Crystal & Space group & Case & Theory & max. principal κ$_L$ (300 K, BTE, r2SCAN) [W m⁻¹ K⁻¹] & κ$_L$ (avg., isotopically pure, 300 K, r2SCAN-BTE) [W m⁻¹ K⁻¹] & τ$_{4ph}$⁻¹/τ$_{tot}$⁻¹ for heat-carrying modes (r2SCAN-BTE, T = 300 K) [%] & Cutoff MFP giving half of the total lattice thermal conductivity at 300 K by the BTE with the r2SCAN meta-GGA [nm] & κ$_{lat}$ along the a axis at 300 K from the phonon Boltzmann equation in r2SCAN [W m⁻¹ K⁻¹] & κ$_{lat}$,b (300 K, BTE, r2SCAN) [W m⁻¹ K⁻¹] \\
\hline
ordered Hg$_{0.5}$Zn$_{0.5}$O & R$\bar{3}$m & temperature: 300 & DFT (r2SCAN) & 11.09 & 8.06 & 9.2 & 24.3 & 6.44 & 6.44 \\
Cu2CdGeTe3S & Cm & temperature: 300 & DFT (r2SCAN) & 4.23 & 3.88 & 13.2 & 112.7 & 4.21 & 3.91 \\
Sn$_2$InNa & P2$_1$2$_1$2$_1$ & temperature: 300 & r²SCAN+rVV10 & 1.08 & 0.89 & 12.0 & 25.9 & 1.08 & 0.78 \\
rhodium diarsenide (RhAs$_2$) & P2$_1$/c & temperature: 300 & r²SCAN+rVV10 & 32.60 & 30.35 & 4.4 & 86.7 & 28.82 & 32.60 \\